Calculated properties

DFT-HSE06 predicts that trigonal CaAg2S2 (space group P-3m1) (lattice parameters set to SrAg2S2 values) has a calculated band gap of 1.83 eV.